formula  system  functional  remark  result
reactant complex of the gas-phase abstraction Ru(Me-amd)2(CO)2 + OH → Ru(CH3NC(CH2)NCH3)(Me-amd)(CO)2 + H2O  doublet; Me-amd: N,N'-dimethylacetamidinate  ωB97X-D3(BJ)  -  C-H distance (bond that the reaction breaks) 1.10 Å; C-H Mayer bond order (bond that the reaction breaks) 0.94; O-H distance (bond that the reaction forms) 2.54 Å; O-H Mayer bond order (bond that the reaction forms) 0.00
oxidative addition reaction Ir(CH2CHCH2)(CO)3 + CH4 → IrH(CH2CHCH2)(CH3)(CO)3 in the gas phase  -  ωB97X-D3(BJ)  -  C-H distance (broken bond, in the product) 2.57 Å; C-H Mayer bond order (broken bond, in the product) 0.04; Ir-C distance (new bond in the product) 2.14 Å; Ir-C Mayer bond order (new bond in the product) 0.81; Ir-H distance (new bond in the product) 1.61 Å; Ir-H Mayer bond order (new bond in the product) 0.81
product-side complex along the gas-phase abstraction path from Nb(CH3O)5 + OH to Nb(CH3O)4(HCHO) + H2O  total electron spin 1/2  ωB97X-D3(BJ)  -  C-H distance (bond that the reaction breaks) 2.09 Å; C-H Mayer bond order (bond that the reaction breaks) 0.14; O-H distance (bond that the reaction forms) 0.98 Å; O-H Mayer bond order (bond that the reaction forms) 0.90
AlH(CH3)2 + CF3 → AlH(CH2)(CH3) + CHF3 TS (abstraction, gas phase)  on the doublet potential energy surface  ωB97X-D3(BJ)  -  C-H distance (breaking bond) 1.28 Å; C-H Mayer bond order (breaking bond) 0.59; C-H distance (forming bond) 1.44 Å; C-H Mayer bond order (forming bond) 0.41
gas-phase abstraction Sc(Me-amd)Cp2 + OH → Sc(CH3NC(CH3)NCH2)Cp2 + H2O  Me-amd: N,N'-dimethylacetamidinate  ωB97X-D3(BJ)  -  C-H distance (reacting bond in the first reactant) 1.11 Å; C-H Mayer bond order (reacting bond in the first reactant) 0.94; Hirshfeld charge on the Sc in the first reactant 0.42 e; Hirshfeld charge on the C at the reaction site in the first reactant -0.06 e
transition state of the gas-phase abstraction Rh(EtCp)(cod) + H → Rh(cyclo[C(CHCH3)CHCHCHCH])(cod) + H2  doublet path; cod: 1,5-cyclooctadiene  ωB97X-D3(BJ)  -  C-H distance (breaking bond) 1.28 Å; C-H Mayer bond order (breaking bond) 0.56; H-H distance (forming bond) 1.02 Å; H-H Mayer bond order (forming bond) 0.41
the gas-phase abstraction Ni(tmeda)Cl2 + Cl → Ni(CH3N(CH2)CH2CH2N(CH3)CH3)Cl2 + HCl  tmeda: tetramethylethylenediamine  ωB97X-D3(BJ)  -  C-H distance (reacting bond in the first reactant) 1.10 Å; C-H Mayer bond order (reacting bond in the first reactant) 0.94; Hirshfeld charge on the Ni in the first reactant 0.28 e; Hirshfeld charge on the C at the reaction site in the first reactant -0.06 e
gas-phase abstraction SiH(N(CH3)2)3 + O → SiH(N(CH2)(CH3))(N(CH3)2)2 + OH  -  ωB97X-D3(BJ)  -  C-H distance (reacting bond in the first reactant) 1.10 Å; C-H Mayer bond order (reacting bond in the first reactant) 0.95; Hirshfeld charge on the C at the reaction site in the first reactant -0.06 e
entrance complex for the Hf(CH3O)3(HCHO) + HBr abstraction channel of the gas-phase Br + Hf(CH3O)4 reaction  total electron spin 1/2  ωB97X-D3(BJ)  -  C-H distance (bond that the reaction breaks) 1.11 Å; C-H Mayer bond order (bond that the reaction breaks) 0.97; Br-H distance (bond that the reaction forms) 3.36 Å; Br-H Mayer bond order (bond that the reaction forms) 0.00
reactant complex of the gas-phase abstraction Rh(EtCp)(cod) + OH → Rh(cyclo[C(CH2CH2)CHCHCHCH])(cod) + H2O  doublet; cod: 1,5-cyclooctadiene  ωB97X-D3(BJ)  -  C-H distance (bond that the reaction breaks) 1.10 Å; C-H Mayer bond order (bond that the reaction breaks) 0.96; O-H distance (bond that the reaction forms) 2.41 Å; O-H Mayer bond order (bond that the reaction forms) 0.00
product complex of the gas-phase abstraction Ti(N(CH3)2)2Cl2 + NH2 → Ti(CH3NCH2)(N(CH3)2)Cl2 + NH3  total electron spin 1/2  ωB97X-D3(BJ)  -  C-H distance (bond that the reaction breaks) 3.24 Å; C-H Mayer bond order (bond that the reaction breaks) 0.00; N-H distance (bond that the reaction forms) 1.01 Å; N-H Mayer bond order (bond that the reaction forms) 0.96
the reactant complex of the gas-phase abstraction Ti(N(CH3)2)3Cp + CH3 → Ti(CH3NCH2)(N(CH3)2)2Cp + CH4  doublet  ωB97X-D3(BJ)  -  C-H distance (bond that the reaction breaks) 1.11 Å; C-H Mayer bond order (bond that the reaction breaks) 0.95; C-H distance (bond that the reaction forms) 3.07 Å; C-H Mayer bond order (bond that the reaction forms) 0.00
gas-phase abstraction Ni(Me-amd)2 + OH → Ni(CH3NC(CH2)NCH3)(Me-amd) + H2O  Me-amd: N,N'-dimethylacetamidinate  ωB97X-D3(BJ)  -  C-H distance (reacting bond in the first reactant) 1.10 Å; C-H Mayer bond order (reacting bond in the first reactant) 0.94; Hirshfeld charge on the Ni in the first reactant 0.18 e; Hirshfeld charge on the C at the reaction site in the first reactant -0.10 e
the transition state of the gas-phase abstraction Ru(PhEt)(chd) + F → Ru(cyclo[CH2CHCHCHCHCH])(PhEt) + HF  doublet path; PhEt: ethylbenzene, chd: 1,3-cyclohexadiene  ωB97X-D3(BJ)  -  C-H distance (breaking bond) 1.22 Å; C-H Mayer bond order (breaking bond) 0.66; F-H distance (forming bond) 1.42 Å; F-H Mayer bond order (forming bond) 0.26
the transition state of the gas-phase abstraction MoH2(EtCp)2 + CH3 → MoH2(cyclo[C(CH2CH2)CHCHCHCH])(EtCp) + CH4  doublet path  ωB97X-D3(BJ)  -  C-H distance (breaking bond) 1.33 Å; C-H Mayer bond order (breaking bond) 0.52; C-H distance (forming bond) 1.36 Å; C-H Mayer bond order (forming bond) 0.54
transition state of the gas-phase abstraction Cu(Me-amd) + NH2 → Cu(CH3NC(CH2)NCH3) + NH3  doublet path; Me-amd: N,N'-dimethylacetamidinate  ωB97X-D3(BJ)  -  C-H distance (breaking bond) 1.47 Å; C-H Mayer bond order (breaking bond) 0.54; N-H distance (forming bond) 1.37 Å; N-H Mayer bond order (forming bond) 0.42
gas-phase abstraction Mo((CH3)3CN)2Cl2 + OH → Mo(CH3C(CH2)(CH3)N)((CH3)3CN)Cl2 + H2O  -  ωB97X-D3(BJ)  -  C-H distance (reacting bond in the first reactant) 1.10 Å; C-H Mayer bond order (reacting bond in the first reactant) 0.97; Hirshfeld charge on the Mo in the first reactant 0.70 e; Hirshfeld charge on the C at the reaction site in the first reactant -0.11 e
transition state of the gas-phase abstraction Ir(Me-amd)(CO)2 + O → Ir(CH3NC(CH2)NCH3)(CO)2 + OH  triplet path; Me-amd: N,N'-dimethylacetamidinate  ωB97X-D3(BJ)  -  C-H distance (breaking bond) 1.37 Å; C-H Mayer bond order (breaking bond) 0.49; O-H distance (forming bond) 1.20 Å; O-H Mayer bond order (forming bond) 0.49
gas-phase abstraction Ta((CH3)3CN)(N(CH3)2)3 + OH → Ta(CH3C(CH2)(CH3)N)(N(CH3)2)3 + H2O  -  ωB97X-D3(BJ)  -  C-H distance (reacting bond in the first reactant) 1.10 Å; C-H Mayer bond order (reacting bond in the first reactant) 0.96; Hirshfeld charge on the Ta in the first reactant 0.67 e; Hirshfeld charge on the C at the reaction site in the first reactant -0.12 e
Pt(CH3)2(CO)2 + CH3 → Pt(CH2)(CH3)(CO)2 + CH4 TS (abstraction, gas phase)  on the doublet potential energy surface  ωB97X-D3(BJ)  -  C-H distance (breaking bond) 1.30 Å; C-H Mayer bond order (breaking bond) 0.57; C-H distance (forming bond) 1.40 Å; C-H Mayer bond order (forming bond) 0.48
transition state of the gas-phase abstraction Ni(tmeda)Cl2 + F → Ni(CH3N(CH3)CH2CHN(CH3)CH3)Cl2 + HF  doublet path; tmeda: tetramethylethylenediamine  ωB97X-D3(BJ)  spin-contaminated  C-H distance (breaking bond) 1.17 Å; C-H Mayer bond order (breaking bond) 0.69; F-H distance (forming bond) 1.59 Å; F-H Mayer bond order (forming bond) 0.14